At the r²SCAN level, Mg₃Se₂S in P3̄m1 shows a V/N of 19 Å³ per atom.